Crystal  Space group  System  Method  Remark  Result
ThTiO$_4$  I4$_1$/a, tetragonal  -  r2SCAN+rVV10  -  V/N 13.0 A^3/atom
NaCrO2  I41/amd  -  r2SCAN+U+rVV10  -  minimum energy spacing between the highest and second-highest valence bands near the band edge 0.00 eV; hole effective mass in the lightest direction 2.81 m_e; largest principal effective mass of holes 10.26 m_e; splitting between the top two valence bands at the VBM 0.15 eV
WNiP2  P63/mmc  (10-10) surface, no spin  r2SCAN  -  surface energy σ 1.86 J/m²
Pt$_2$In$_3$  P-3m1, trigonal  -  r2SCAN+rVV10  -  net magnetic moment μ 0.00 μB per atom
LaNi$_2$Sb$_2$  P4/nmm, tetragonal  element: Sb  r2SCAN  -  average Sb 3d5/2 screening shift 0.16 eV
BaCu2Se2  I4/mmm  -  r2SCAN  -  density ρ 6.52 g/cm³; energy relative to competing phases 28 meV/atom; crystal binding energy relative to isolated atoms 4.00 eV/atom
Au2(SO4)3  P-42c  -  r2SCAN+rVV10  -  V/N 20.1 A^3/atom
MgZrN2  R-3m  -  r2SCAN, averaged at 300 K  -  average effective mass of holes 0.97 m_e
SrLaPt$_2$  P2$_1$/m, monoclinic  -  a learned potential, on a structure that the potential relaxed and DFT didn't  -  volume of the MLFF-optimized structure without DFT optimization 25.32 A^3/atom; formation energy from a machine-learning potential on its own relaxed structure without DFT relaxation -0.944 eV/atom; MLP-predicted formation energy with respect to competing phases for a structure relaxed by the MLP only, without DFT -20 meV/atom
La2CdSnO6  P21/c  carriers: holes  HSE06  -  hole mass m$_h$ along the lowest-mass direction with the HSE06 hybrid functional 0.75 m_e; maximum effective mass of holes over all directions with the HSE06 hybrid functional 4.68 m_e; m*$_{DOS}$,h (HSE06) 1.56 m_e; assured HSE06 hole DOS effective mass 1.52 m_e; valence-band N$_v$*K* at the HSE06 level 1.3; assured N$_v$*K* for holes (HSE06) 1.3
HgPd$_2$Te$_3$  P-3m1, trigonal  -  r2SCAN  -  Drude plasma frequency calculated with r2SCAN 2.49 eV; ρ(300 K) for 8 nm × 8 nm wire from r2SCAN 109.8 uOhm cm; electron-phonon resistivity at 77 K in the Ziman approximation 14.27 uOhm cm; temperature coefficient of the phonon-limited resistivity at 300 K in r2SCAN 0.342 % per K; Drude relaxation time at 300 K (r2SCAN) 12.1 fs; resistivity anisotropy ρ$_{max}$/ρ$_{min}$ (r2SCAN) 1.1
RbKI$_2$O$_4$F$_4$  P2$_1$, monoclinic  -  r2SCAN+rVV10  -  net magnetic moment μ 0.00 μB per atom
K$_2$Lu$_3$O(PO$_4$)$_3$  P6$_3$/m, hexagonal  -  r2SCAN, of the electrons alone, at long wavelengths  -  n 1.738; optical birefringence 0.060
Th$_5$In$_3$  I4/mcm, tetragonal  -  r2SCAN  -  V/N 31.0 A^3/atom
Ca$_4$OI$_6$  P6$_3$mc, hexagonal  -  r2SCAN  -  density ρ 4.42 g/cm³; energy relative to competing phases 80 meV/atom; crystal binding energy relative to isolated atoms 3.73 eV/atom
KSn3SbTe5  R-3m  -  r2SCAN+rVV10  -  calculated band-gap energy 0.29 eV
Li$_3$Ni$_5$FeO$_9$  C2/m, monoclinic  -  r2SCAN+U  the magnetic order is undecided  maximum magnetic moment on an individual atom 3.93 Bohr magnetons; saturation magnetization 0.67 T; Fermi-level spin polarization magnitude 100 %; energy change from FM to the most stable non-FM ordering -14 meV per magnetic atom
elpasolite K$_2$NaScF$_6$  -  -  the Bethe-Salpeter equation (on r2SCAN's bands)  -  BSE binding energy of the lowest singlet exciton 3.623 eV; energy separation from S$_1$ to the first bright excitonic state 297 meV; total oscillator strength f$_{tot}$ of the first bright exciton 0.76 per nm³; exciton singlet–triplet splitting 220.4 meV
YOBr (yttrium oxide bromide)  P4/nmm, tetragonal  -  DD-r2SCANH with spin-orbit coupling  -  calculated band-gap energy 6.62 eV
Th$_2$Bi$_2$AsSe  P4mm, tetragonal  -  PBEsol  -  formation energy per atom -1.04 eV/atom
SrLaIrN2  I4mm  -  r2SCAN  -  formation energy per atom -0.94 eV/atom
K3Ba2Bi3  I4cm  -  r2SCAN+rVV10  -  net magnetic moment μ 0.00 μB per atom
Li$_2$TlAlS$_4$  Pmn2$_1$, orthorhombic  -  r2SCAN+rVV10  -  calculated band-gap energy 2.00 eV
Hf$_3$O$_4$F$_4$  Cmmm, orthorhombic  -  an optimally tuned hybrid with spin-orbit coupling  -  calculated band-gap energy 7.17 eV